First-principles data

We ran PBE+U on orthorhombic LiAg2VO4 in Pmn2_1, orthorhombic and found that its lattice constant a is 6.373 Å, its b lattice parameter is 6.287 Å and its cell length c is 5.541 Å.
When hexagonal V6PbGe in P-6m2, hexagonal is calculated with PBEsol, the lattice constant a is 5.504 Å, the cell length c is 4.413 Å, the crystallographic density Dx is 8.398 g/cm^3 and the mean NN distance is 2.599 Å.
When monoclinic W2TiRuO8 in Pm, monoclinic (+1.5% biaxial strain in the (001) plane) is calculated with PBE, the lattice constant a is 4.905 Å, the b lattice parameter is 2.898 Å, the cell length c is 9.489 Å, the crystallographic density Dx is 7.936 g/cm^3, the mean NN distance is 1.939 Å and the shortest center-to-vertex distance in the W coordination polyhedron is 1.851 Å.
We ran rev-vdW-DF2 on In2AlB3N6 in P-6 and found that its lattice constant a is 5.104 Å, its cell length c is 6.784 Å, its crystallographic density Dx is 4.048 g/cm^3 and its mean NN distance is 1.601 Å.
We ran PBEsol on rhombohedral AuCu3O2 in R-3m, rhombohedral (at 2.5 GPa) and found that its lattice constant a is 5.977 Å, its cell length c is 7.840 Å, its crystallographic density Dx is 8.617 g/cm^3, its mean NN distance is 1.857 Å and its average nearest-neighbor distance at the 2-coordinate Au site is 2.027 Å.
We ran PBEsol on HgZn2SeTe2 in P3m1 (-1.2% biaxial strain in the (0001) plane) and found that its lattice constant a is 4.240 Å, its cell length c is 10.68 Å, its crystallographic density Dx is 6.645 g/cm^3, its mean NN distance is 2.568 Å, its shortest center-to-vertex distance in the Te coordination polyhedron is 2.613 Å and its largest Te–ligand distance in the first coordination shell is 2.757 Å.
When tetragonal ZrNb2CN2 in I4/mmm, tetragonal is calculated with PBEsol, the lattice constant a is 3.171 Å, the cell length c is 13.32 Å, the crystallographic density Dx is 7.862 g/cm^3, the mean NN distance is 2.198 Å, the shortest center-to-vertex distance in the N coordination polyhedron is 2.234 Å and the largest N–ligand distance in the first coordination shell is 2.267 Å.
We ran PBE on Ga4PN3 in P-43m and found that its lattice constant a is 4.803 Å, its crystallographic density Dx is 5.274 g/cm^3, its mean NN distance is 2.058 Å, its shortest center-to-vertex distance in the P coordination polyhedron is 2.241 Å and its largest P–ligand distance in the first coordination shell is 2.241 Å.